Simulation summary

crystal & symmetry & system & method & volume [Å³/atom] \\
\hline
Ca₃Al₂As₄ & C2/c & - & r2SCAN+rVV10 & 23.9 \\
La₃AlC₃ & P2₁/c & no spin & r2SCAN & 18.8 \\
Y₂Ir₃Al₅ & Ibam & - & r2SCAN & 17.8 \\
Tb₂SbSe & Pmmn & - & r2SCAN+rVV10 & 26.6 \\